According to TASK on r²SCAN geometries, Bi-doped 4H-SiC (P6₃mc, 0.781% of Si sites substituted, 3.8×10²⁰ cm⁻³) (r2SCAN cell dimensions of the dopant-free crystal, periodic neutral dopants, k site 4-fold coordinated by C, local point group 3m, spin-orbit effects excluded) (remark: not checked against measurements; another form is close in energy, and other methods may prefer it) has a valence-band shift ΔEv relative to the undoped crystal, aligned at the host cores of -0.004 eV, a VBM spectral weight of 98 %, a Bi character at the top of the valence band of 0.5 %, an energy of the minority-spin valence band edge relative to the majority-spin edge of 0.009 eV, a change in CBM energy due to doping, with the host atom cores as reference of 0.001 eV and a Bloch character retained by the conduction band edge of 84 %.
According to r²SCAN, heavily Cd-doped ZnO (P6₃mc) at a doping level of 5.9×10²⁰ cm⁻³ (1.39% of Zn replaced) (periodic charge-neutral doping, pristine r2SCAN lattice constants, SOC not included) (remark: not checked against measurements) has a valence-band shift ΔEv relative to the undoped crystal, aligned at the host cores of 0.008 eV, a VBM spectral weight of 99 %, a Cd character at the top of the valence band of 0.4 %, a change in CBM energy due to doping, with the host atom cores as reference of -0.015 eV, a Bloch character retained by the conduction band edge of 100 % and a Cd contribution to the conduction band minimum of 1.7 %.
According to r²SCAN, ZnO (space group P63mc) doped with 1.2×10²¹ cm⁻³ P (2.78% of the Zn sublattice) (periodic array of neutral dopants, undoped r2SCAN lattice, site symmetry m, no SOC) (remark: not checked against measurements; another form is close in energy, and other methods may prefer it) has a valence-band shift ΔEv relative to the undoped crystal, aligned at the host cores of 0.001 eV, a VBM spectral weight of 70 %, a P character at the top of the valence band of 0.1 %, a change in CBM energy due to doping, with the host atom cores as reference of 0.291 eV, a Bloch character retained by the conduction band edge of 71 % and a P contribution to the conduction band minimum of 10 %.
At the TASK on r²SCAN geometries level, MgZnO2 (Pmc21) with Nb on 12.5% of the Mg sites (2.6×10²¹ cm⁻³) (ordered alloy, periodic array of neutral dopants, at the undoped r2SCAN lattice, no spin-orbit coupling) (remark: not checked against measurements) shows a valence-band shift ΔEv relative to the undoped crystal, aligned at the host cores of -0.139 eV, a VBM spectral weight of 89 %, a Nb character at the top of the valence band of 0.6 %, an energy of the minority-spin valence band edge relative to the majority-spin edge of 0.020 eV, a change in CBM energy due to doping, with the host atom cores as reference of -0.262 eV and a Bloch character retained by the conduction band edge of 55 %.
According to LAK on r²SCAN geometries, V-doped SiGe (F-43m, 3.7×10²⁰ cm⁻³, 1.56% of Ge sites substituted) (chemically ordered alloy, periodic neutral impurities, r2SCAN lattice of the undoped host, spin-orbit coupling neglected) (remark: not checked against measurements) has a valence-band shift ΔEv relative to the undoped crystal, aligned at the host cores of -0.019 eV, a VBM spectral weight of 93 %, a V character at the top of the valence band of 6.6 %, an energy of the minority-spin valence band edge relative to the majority-spin edge of 0.061 eV, a change in CBM energy due to doping, with the host atom cores as reference of 0.027 eV and a Bloch character retained by the conduction band edge of 90 %.
At the TASK on r²SCAN geometries level, heavily doped InGaZnO4 (R3m) in which 1.4×10²¹ selenium atoms per cm³ replace 11.1% of the gallium atoms (layered Ga/Zn ordering, periodically repeated neutral impurities of Cs symmetry, r2SCAN lattice of the pure host crystal, spin-orbit coupling not included) (remark: not checked against measurements; another form is close in energy, and other methods may prefer it) shows a valence-band shift ΔEv relative to the undoped crystal, aligned at the host cores of -0.008 eV, a VBM spectral weight of 74 %, a Se character at the top of the valence band of 0.9 %, an energy of the minority-spin valence band edge relative to the majority-spin edge of 0.009 eV, a change in CBM energy due to doping, with the host atom cores as reference of 0.340 eV and a Bloch character retained by the conduction band edge of 83 %.
According to r²SCAN, GaAlAs2 (P-4m2) with Zn on 3.12% of the Ga sites (3.4×10²⁰ cm⁻³) (ordered alloy, periodic array of neutral dopants, at the undoped r2SCAN lattice, no spin-orbit coupling) (remark: not checked against measurements) has a valence-band shift ΔEv relative to the undoped crystal, aligned at the host cores of 0.054 eV, a VBM spectral weight of 95 %, a Zn character at the top of the valence band of 1.7 %, a change in CBM energy due to doping, with the host atom cores as reference of 0.039 eV, a Bloch character retained by the conduction band edge of 98 % and a Zn contribution to the conduction band minimum of 0.2 %.
At the TASK on r²SCAN geometries level, InSb (F-43m) with N replacing 3.12% of the Sb atoms (4.5×10²⁰ cm⁻³) (without spin-orbit coupling, r2SCAN+rVV10 cell size and shape kept as before doping, periodically spaced neutral dopants) (remark: not checked against measurements; the doped cell's gap is inverted; the doped cell is a semimetal) shows a valence-band shift ΔEv relative to the undoped crystal, aligned at the host cores of -0.042 eV, a VBM spectral weight of 93 %, a N character at the top of the valence band of 1.0 %, a change in CBM energy due to doping, with the host atom cores as reference of -0.582 eV, a Bloch character retained by the conduction band edge of 64 % and a N contribution to the conduction band minimum of 4.0 %.
According to TASK on r²SCAN geometries, GaSb (F-43m) with Si replacing 1.56% of the Ga atoms (2.7×10²⁰ cm⁻³) (without spin-orbit coupling, r2SCAN+rVV10 cell size and shape kept as before doping, periodically spaced neutral dopants) (remark: not checked against measurements) has a valence-band shift ΔEv relative to the undoped crystal, aligned at the host cores of -0.030 eV, a VBM spectral weight of 99 %, a Si character at the top of the valence band of 0.1 %, a change in CBM energy due to doping, with the host atom cores as reference of -0.100 eV, a Bloch character retained by the conduction band edge of 81 % and a Si contribution to the conduction band minimum of 3.7 %.
According to r²SCAN, rutile GeO2 (P42/mnm) with Sb on 4.17% of the Ge sites (1.5×10²¹ cm⁻³) (periodic array of neutral dopants, at the undoped r2SCAN lattice, no spin-orbit coupling) (remark: not checked against measurements) has a valence-band shift ΔEv relative to the undoped crystal, aligned at the host cores of -0.070 eV, a VBM spectral weight of 99 %, a Sb character at the top of the valence band of 0.0 %, a change in CBM energy due to doping, with the host atom cores as reference of -0.116 eV, a Bloch character retained by the conduction band edge of 99 % and a Sb contribution to the conduction band minimum of 5.4 %.
According to r²SCAN on r²SCAN+rVV10 geometries, γ-InSe:Zn (R3m) with 2% of In replaced by Zn (3.4 × 10^20 cm^-3) (no SOC, bulk layered, periodic neutral dopants at the undoped r2SCAN+rVV10 lattice constants, 3m site beside 3 Se and 1 In, lower half of the layer in z) (remark: not checked against measurements; another form is close in energy, and other methods may prefer it) has a valence-band shift ΔEv relative to the undoped crystal, aligned at the host cores of 0.069 eV, a VBM spectral weight of 95 %, a Zn character at the top of the valence band of 1.4 %, a change in CBM energy due to doping, with the host atom cores as reference of 0.033 eV, a Bloch character retained by the conduction band edge of 99 % and a Zn contribution to the conduction band minimum of 0.4 %.
According to HSE06 on r²SCAN geometries, P63mc 4H-SiC with 2.78% Mn occupancy of the Si sublattice (1.3×10²¹ cm⁻³) (r2SCAN cell dimensions of the dopant-free crystal, periodic neutral dopants, k site 4-fold coordinated by C, local point group 3m, spin-orbit effects excluded) (remark: not checked against measurements; another form is close in energy, and other methods may prefer it) has a valence-band shift ΔEv relative to the undoped crystal, aligned at the host cores of -0.109 eV, a VBM spectral weight of 82 %, a Mn character at the top of the valence band of 1.4 %, an energy of the minority-spin valence band edge relative to the majority-spin edge of 0.043 eV, a change in CBM energy due to doping, with the host atom cores as reference of 0.036 eV and a Bloch character retained by the conduction band edge of 92 %.